First-principles data

| Compound | Symmetry | Case | Theory | Result |
|---|---|---|---|---|
| Ni3Ag3Bi2 | Pm | - | DFT (PBEsol) | density of states within about 0.2 eV of the Fermi level 0.556 states/eV per atom |
| HfN$_{3}$TiZr | C2, monoclinic | - | MACE-MPA-0 (machine-learned potential) | volume 11.3 Å³/atom |
| lead(II) chloride (PbCl$_{2}$) | - | two-dimensional structure, +0.5% uniaxial strain along the shortest lattice vector | DFT (PBEsol) | theoretical band gap 2.95 eV |
| RhRu | Pm$\bar{3}$m, cubic | - | SevenNet-0 (machine-learned potential) | formation energy 0.13 eV/atom |